{"compound": "TaS2", "system": "two-dimensional crystal", "method": "HSE06", "calculated E_g [eV]": 0.00}